Calculated properties

formula  space group  system  method  remark  result
Pd interstitial within a freestanding 2H-MoSe2 monolayer  -  -  r2SCAN+rVV10  -  equilibrium charge state at midgap 0.00 e
non-crystalline Al2O3 carrying 7.2 OH per nm² of surface  -  C atom (bonded to 3 H and C; one of 8 alike) of intact adsorbed Ti(OiPr)4, coverage 0.45 per nm²  r2SCAN ΔSCF on r2SCAN+rVV10 geometries  not checked against measurements; one small patch, and a learned potential made the glass; the surface is metastable, as it has a lower form; a bond of the surface opens  core-level C 1s binding-energy shift (relative to C bonded to 3 H and C in gaseous Ti(OiPr)4) -0.03 eV; initial-state part of the C 1s shift (relative to C bonded to 3 H and C in gaseous Ti(OiPr)4) 0.60 eV; final-state (screening) part of the C 1s shift (relative to C bonded to 3 H and C in gaseous Ti(OiPr)4) -0.63 eV
fully passivated Si(100)-2×1 with one OH on each dimer atom along one side of the row and one H on each along the other  -  band of the symmetric Mo-O stretch of O bonded to Mo (one mode per cell) at the reacting site before the step O-H* + O-MoO2Cl* → (O)2MoO2* + HCl (earlier: MoO2Cl2 binds at O-H and loses Cl as HCl), 1.2 nm² cell  r2SCAN+rVV10  not checked against measurements  integrated IR absorption intensity per cell, polarised along the surface normal 17 km/mol
clean IrO2(110) with adsorbed MoO2Cl2  -  coverage 0.83 per nm², intact  rev-vdW-DF2  the same calculation in r2SCAN+rVV10 missed its lab check; the thin slab distorts; at best metastable, as a reacted form is lower in r2SCAN+rVV10  binding energy to the surface (negative if bound) -2.53 eV
c-BN  -  C_{N}–V_{N} pair, charge -1, spin 1/2, about Cs symmetry  r2SCAN on HSE06 geometries  -  total spin population on the B atoms 0.86 electrons; total spin population on the C atoms 0.00 electrons; total spin population on the N atoms 0.14 electrons
polar orthorhombic HfO2 (space group 29) with cation-site Ho at 12.5% and compensating O vacancies on 3.12% of the O sublattice  -  stress-free, one quasi-random Hf28Ho4O62 cell  HSE06  -  ε_r^S (static, mean) 21.7; static dielectric constant along the long a axis at fixed strain 18.8; ε_b at fixed strain (static) 21.9; ε_33^S (static, polar axis c) 24.4
hexagonal La2O3  No. 164  Zr_{La}–O_{i} pair, charge +2, at a 6-fold site of O, C1 symmetry, local vibrational mode: the only one found about its light atoms, mainly a stretch of O-O  r²SCAN  -  fraction of the mode's kinetic energy on one O atom 1.37 Å from the defect O atom 0.51; proportion of the vibrational mode's kinetic energy localised on the oxygen of the defect 0.48; polar angle θ of the displacement relative to c (defect O) 80 degrees
bare (111)-oriented aluminum surface  -  ordered monolayer of the phosphonic acid C18H39O3P (R-PO(OH)2 → RPO3H* + ½ H2, R = octadecyl)  BEEF-vdW on rev-vdW-DF2 geometries  this kind of calculation missed its lab check  most stable coverage by energy per molecule (among 3.63, 4.15 and 4.84) 3.63 molecules/nm²
conversion of adsorbed MoF6 and adsorbed SiH3 into adsorbed MoF5 and adsorbed SiH3F on Si-terminated Mo5Si3(110)  -  -  r2SCAN+rVV10//rev-vdW-DF2  the same calculation in rev-vdW-DF2 missed its lab check; a lower path, on which other bonds change too, may exist; further bonds break past the saddle  activation energy E_a (reference: reactants adsorbed separately) 1.70 eV
reaction 7/4 TiI4(g) + 4 Si2Cl6(g) → TiSi(s) + 3/4 TiCl4(g) + 7 SiCl3I(g)  -  -  ωB97M(2) with measured sublimation enthalpies and rev-vdW-DF2's formation energy of the solid  the same calculation in ωB97M-V missed its lab check  ΔH_rxn(298 K) 0.02 eV
clean Si0.75Ge0.25(001)-2×1  -  band of the antisymmetric As-H stretch of AsH2 bonded to Si (one mode per cell) at the reacting site after the step AsH3(g) → AsH2* + H* (at the two atoms of one dimer (bare Si and bare Si)), 2.4 nm² cell  r2SCAN+rVV10  not checked against measurements; the product may have lower forms  integrated IR absorption intensity per cell, polarised along the surface normal 3.3 km/mol
hydroxylated α-cristobalite SiO2(101) (single silanols, 4.9 OH/nm²)  -  surface O atom (bonded to H and Si, and to Mn of the adsorbate; donating an H bond to O; 0.3 Å below the adsorbate-free surface's top heavy atom) beside the adsorbed product of the step O-H* + Mn(MeCp)(CO)3 → O-Mn(CO)3* + MeCpH, coverage 0.61 per nm²  r2SCAN on r2SCAN+rVV10 geometries  the product may have lower forms  ground-state QTAIM charge of O -1.47 e; O Bader charge (core-hole state, incl. hole charge) -0.95 e
bare RuAl(110)  -  ordered monolayer of the thiol C6H6S (R-SH → RS* + ½ H2, R = phenyl)  optB88-vdW on rev-vdW-DF2 geometries  not checked against measurements; r2SCAN+rVV10's magnetism here may be an artefact; a small difference, which magnifies errors; at one density or more, a ring has leant over, and binds through its carbons  reaction energy per additional molecule as coverage goes from 3.19 to 3.99 nm⁻² (negative if favourable) -1.1 eV
w-AlN  -  Zn_{Al}–Zn_{Al} pair, charge -1, spin 1/2, about Cs symmetry, nucleus: N with 2 Al at 1.86 Å and 2 Zn at 2.03 to 2.10 Å, with the most spin  PBEsol on HSE06 geometries  -  isotropic hyperfine parameter A_iso of ¹⁴N 10.2 MHz; nitrogen-14 anisotropic hyperfine parameter (A∥ − a)/2 19.2 MHz; ¹⁴N nuclear quadrupole coupling constant 3.84 MHz; net spin within the atom's Voronoi cell 0.405 electrons
monoclinic Ga2O3  -  Fe_{Ga}–Ge_{Ga} pair, charge 0, spin 2, on the Ga site with 4 O at a mean 1.84 Å and the Ga site with 6 O at a mean 2.00 Å, about C1 symmetry, nucleus: O with 3 Ga at 1.85 to 2.06 Å and 1 Fe at 2.09 Å, 2.09 Å from the atom with the most spin, mean of 2 alike  PBEsol on HSE06 geometries  the sign means little, as η is near 1  ¹⁷O quadrupolar coupling constant C_Q 2.83 MHz
Ga_i point defect near the interface of a-Al2O3 on a-InGa3Zn2O8  -  1.8 Å into the amorphous InGa3Zn2O8 from interface 1, bonded to 4 O at charge +3, bonded to 3 O + 1 Zn at charge +1, Fermi level at the VBM of amorphous InGa3Zn2O8, against α-Ga  r²SCAN  one site in one model; not converged with the cell's size; not checked against measurements  E^f (q = +2) -3.08 eV
monoclinic HfO2  P21/c  C on O's site next to Si on Hf's site, on the O site with 3 Hf neighbours at a mean 2.08 Å, net spin 1 μB at charge +3 and 0 μB at charge +2  HISS  it has rearranged away from the named sites; the host also self-traps holes; such values missed their lab check  vertical emission energy for radiative hole capture at charge state +2 1.70 eV; vertical photoionization energy for hole emission from charge state +3 4.81 eV
an antiparallel bilayer of GaSe-type AlSe on GaSe sliding from AbbA BaaB to AbbA CbbC stacking  -  sites lettered from the bottom, anions in capitals, strained to a common lattice  optB86b-vdW  not checked against measurements  lattice const. 3.761 Å; change in the electrostatic potential jump, upper minus lower vacuum 21.9 mV; switchable 2D polarization (half the absolute change in out-of-plane dipole moment per unit area) 0.097 pC/m
amorphous In-Ga-Zn oxide (In:Ga:Zn = 5:1:6)  -  H atom (of a hydroxyl; nearest O at 0.988 and 1.74 Å; its O has In at 2.14 Å (which has 6 O), In at 2.40 Å (5 O)) at an O vacancy holding two H (charge +2; as one H on metal and a hydroxyl; the missing O was bonded to 2 In and 1 Ga; nearest metals Ga at 1.8 Å, In at 2.3 Å, In at 2.4 Å, Zn at 3.4 Å and Zn at 3.7 Å)  HSE06 on r2SCAN geometries  such values missed their lab check, which had only other elements; a learned potential made the glass  ²H quadrupole coupling constant C_Q 0.222 MHz; quadrupolar asymmetry parameter η_Q 0.07
wurtzite OZn  -  Ag_{Zn}–Al_{Zn} pair, charge +1, spin 1/2, about C1 symmetry, nucleus: Zn with 4 O at 1.96 to 1.98 Å, 3.15 Å from the atom with the most spin  r2SCAN on HSE06 geometries  the sign means little, as η is near 1  ⁶⁷Zn electric quadrupole coupling e²qQ/h -4.01 MHz
aqueous half-reaction [WF5(OH)] + e⁻ ⇌ [WF5(OH)]⁻  -  -  ωB97M-V/SMD//B3LYP-D4 with no outer waters and a literature proton hydration energy  this method missed its lab check; the method's mean absolute error on like measurements is 0.49 V  standard reduction potential E° versus the standard hydrogen electrode 0.68 V
carbon substituting for silicon with added hydrogen close to the interface between Si3N4 and Si(001)  -  3.8 Å into the Si from interface 1  HSE06  one site in one model; not checked against measurements  passivation reaction energy ΔE_r (products minus reactants, H2 molecules as the atom reservoir, E_F at mid-gap of Si) -0.54 eV
amorphous In-Ga-Zn oxide (In:Ga:Zn = 10:1:1)  -  In atom (bonded to 5 O; 3.06 Å from the defect) at an O vacancy (charge +2; the missing O was bonded to 4 In; nearest metals In at 2.3 Å, In at 2.5 Å, In at 2.5 Å, In at 3.1 Å and In at 3.6 Å)  r²SCAN  such values missed their lab check, which had only other elements; a learned potential made the glass  ¹¹⁵In quadrupole coupling C_Q (eQV_zz/h) -333 MHz; quadrupolar asymmetry parameter η_Q 0.29
bond-breaking step HCHO* → CH2* + O* on chlorine-precovered iridium (111), 7.8 Cl nm⁻²  -  1.03 nm² cell  harmonic transition-state theory on RPBE//rev-vdW-DF2  the layer rearranges into a higher form than its reference, and a lower one may exist; an adsorbed state may be short-lived; the barrier may be too high, as the path starts above the reactants' lowest state; the search may have missed a lower arrangement of the layer; a lower path, on which other bonds change too, may exist; the reactant is unbound in this method, so this means little  log10 of the rate constant of the forward reaction in s⁻¹ at 200 °C -12.9; log10 of the rate constant of the forward reaction in s⁻¹ at 300 °C -8.4; log10 of the rate constant of the forward reaction in s⁻¹ at 400 °C -5.3
tetragonal (P42/nmc) ZrO2 with Nd on 6.25% of the cation sites and compensating vacancies on 1.56% of the O sites  -  clamped to the polar phase's (111) plane at 0% biaxial strain, in its own lowest orientation, one quasi-random Zr30Nd2O63 cell  r²SCAN  the same calculation in r2SCAN+rVV10 missed its lab check; the tetragonal cell is distorted, and is tetragonal only on average  total energy difference with respect to the Pca2_1 ferroelectric film 3.7 meV per formula unit
amorphous In-Zn oxide (In:Zn = 1:5)  -  O atom (neighbours Zn at 1.93 Å (which has 4 O), Zn at 1.97 Å (4 O), Zn at 1.98 Å (4 O), Zn at 2.04 Å (4 O)), defect-free, quenched sample 3  r²SCAN  not checked against measurements; a learned potential made the glass  O 1s binding energy shift in the initial-state approximation, relative to the O mean in the pristine film 0.12 eV
gaseous W(CO)4(py)  -  name: tetracarbonyl(pyridine)tungsten  binary-encounter-Bethe (BEB) theory on Hartree-Fock orbitals with an ωB97M-V threshold  not checked against measurements  rate coefficient for ionization by electron impact (Maxwell–Boltzmann distribution, k_BT_e = 2 eV) 1.8e-15 m³/s; rate coefficient for ionization by electron impact (Maxwell–Boltzmann distribution, k_BT_e = 3 eV) 9.1e-15 m³/s; rate coefficient for ionization by electron impact (Maxwell–Boltzmann distribution, k_BT_e = 5 eV) 4.3e-14 m³/s; rate coefficient for ionization by electron impact (Maxwell–Boltzmann distribution, k_BT_e = 10 eV) 1.9e-13 m³/s
thermal ALD of Rh on Rh(100) from Rh(acac)(CO)2, then H2O  -  doses: 10 Pa for 2 s then 100 Pa for 10 s, with 5 s purges, acac: acetylacetonate  a mean-field microkinetic model on r2SCAN+rVV10//rev-vdW-DF2 (worse than guessing on published processes)  this model missed its lab check; the model has no sink for the precursor's carbon, so any that stays limits growth; saturation is unsure, as dense layers rebuild the surface  onset temperature of the ALD window in a scan from 50 to 400 °C 250 °C
a shorted capacitor of polar (Pca21) Hf0.5Zr0.5O2 (001) between Mo(110) electrodes  -  8 cation planes thick, ordered alloy, bcc Mo strained to fit the film, abrupt single-domain model, polarization counted from cubic fluorite, with Mo in place of all the outermost cations and 1 O added for each outermost cation at its top interface, polarized toward the top interface  TASK on r2SCAN+rVV10 geometries  not checked against measurements  out-of-plane electric field in the film (negative when opposite to the polarization) 4.7 MV/cm
oxidative addition RuH2(PF3)3(g) + HI(g) → RuH3I(PF3)3(g)  -  -  collision theory for hard spheres 5 Å across  not checked against measurements; no saddle was found, and the real rate may be far lower; the pair may lose H2 instead; one step's saddle wasn't found in DFT; may be far slower at low pressure  common logarithm of an upper bound on the second-order rate coefficient in cm³ molecule⁻¹ s⁻¹ at 100 °C in the infinite-pressure limit -9.6; common logarithm of an upper bound on the second-order rate coefficient in cm³ molecule⁻¹ s⁻¹ at 200 °C in the infinite-pressure limit -9.6; common logarithm of an upper bound on the second-order rate coefficient in cm³ molecule⁻¹ s⁻¹ at 300 °C in the infinite-pressure limit -9.6; common logarithm of an upper bound on the second-order rate coefficient in cm³ molecule⁻¹ s⁻¹ at 400 °C in the infinite-pressure limit -9.5
the reaction Cu(hfac)(vtms)(g) + 7/6 [AlH(CH3)2]3(g) → CuAl2(s) + Al(hfac)(CH3)2(g) + 1/2 Al(CH3)3(g) + vtms(g) + 7/2 CH4(g)  -  hfac: hexafluoroacetylacetonate, vtms: vinyltrimethylsilane, SiC5H12  ωB97M(2) with measured sublimation enthalpies and rev-vdW-DF2's formation energy of the solid  the same calculation in ωB97M-V missed its lab check  ΔH_rxn(298 K) -2.75 eV
complex of BBr(CH3)2 with Al(CH3)2Br formed when BBr2CH3 and Al(CH3)3 exchange ligands in the gas phase  -  singlet  PBE0-D3(BJ)//ωB97X-D3(BJ)  not checked against measurements  ΔH(298 K) relative to separated reactants -170.9 kJ mol⁻¹